DFT results

An inhibitor layer of pyridine (bound by pyridine → pyridine*) on bare ruthenium(0001) (1.57 nm² cell, 0.6 molecules per nm²) was studied in r2SCAN+rVV10, where its mean C-Ru bond length to the surface equals 2.32 Å, its mean N-Ru bond length to the surface equals 2.08 Å, its mean charge of a molecule's largest adsorbed fragment from Bader analysis equals -0.52 e and its inhibitor-induced change in the dipole moment of the cell, relative to the uninhibited surface, positive if its positive end points away from the surface equals 0.48 e Å.